First-principles data

Compound & Symmetry & System & Functional & Remark & Result \\
\hline
Ba$_{2}$ZnO$_{3}$ & C2/c & S replacing O (SO) (site 3 of 4), 1-in-12 replacement & HSE06 hybrid DFT & - & calculated widest DOS gap near the Fermi level E$_{F}$ 4.245 eV; calculated E$_{LUMO}$ − E$_{HOMO}$ 4.245 eV \\
ZnV$_{2}$O$_{4}$ & Fd$\bar{3}$m & Pt replacing vanadium (Pt$_\text{V}$), 1-in-8 replacement & BEEF-vdW & not the ground state & average DOS within approximately ±0.4 eV of the Fermi level 0.559 states/eV per atom; spin polarization P close to the Fermi level 72.27 %; total spin moment m$_{s}$ of the cell 13.98 Bohr magnetons; largest local magnetic moment (spin contribution) 1.834 Bohr magnetons \\
RuPdO$_{4}$ & - & (010)-oriented film, t$_{film}$ ≈ 10 Å, surface ∥ parent {110}_tet & GGA-PBEsol & - & calculated energy gap 0.00 eV \\
Nb7Mo5 & Cmmm & W substituting for Mo (next to 4 Mo and 4 Nb), 1 in 10 & r2SCAN+SOC & - & average DOS within approximately ±0.4 eV of the Fermi level 0.820 states/eV per atom \\
Sc$_{2}$Rh$_{4}$ZnGa & P4/mmm & neutral vacant Ga site (VGa), 32-atom cell, μ$_{i}$ = μ$_{i}$(pure element) & r2SCAN meta-GGA & - & energy of formation 4.03 eV \\
Y3SnC & R-3m & - & HSE06 hybrid DFT & - & average DOS within approximately ±0.4 eV of the Fermi level 0.378 states/eV per atom \\
ScRu$_{2}$Ga$_{2}$ & P4/mbm & - & mBEEF & - & calculated energy gap 0.00 eV \\
Sc$_{3}$Rh$_{2}$In$_{3}$ & P$\bar{6}$2m & Sn replacing In (SnIn), 1-in-9 replacement & optB88-vdW & - & average DOS within approximately ±0.4 eV of the Fermi level 0.629 states/eV per atom \\
Ti$_{2}$TaSi$_{6}$ & C222 & (001) surface, 19.6 Å thick film & HSE06 hybrid DFT & - & calculated energy gap 0.00 eV \\
LaCoSi$_{3}$ & I4mm & - & r2SCAN meta-GGA & - & calculated energy gap 0.00 eV \\
Ga$_{3}$Al$_{2}$N$_{3}$P$_{2}$ & R3m & (11$\bar{2}$0) surface, 6.8 Å thick film & EV93 & - & CBM depth below vacuum 3.53 eV \\
cesium hexachloroselenate (Cs$_{2}$SeCl$_{6}$) & Fm$\bar{3}$m & (110) surface, 3.6 Å thick film & MS0 & doubtful: it includes the strain energy of another functional's geometry & E$_{surf}$ 0.13 J m-2 \\